Calculated properties

amorphous SiO2 between TiN(001) electrodes with 1.7 more O per nm², Ti atom (bonded to 1 H at 1.74 Å and 6 N at 2.13 to 2.19 Å; bonded to the added H; 2.2 Å into the electrode from the electrode's outer plane) at interstitial H (3.2 Å into the electrode from the electrode's outer plane) in a stack by PBEsol ΔSCF on r2SCAN geometries (remark: atoms' shifts narrowly missed their lab check; one small model of the interface) => EB(Ti 2p, with defect) − EB(Ti 2p, same atom without defect) -0.02 eV, Ti 2p ΔBE, initial-state part (with defect minus without, same atom) -0.03 eV, screening part of the defect-induced Ti 2p core-level shift (same atom, with vs. without the defect) 0.01 eV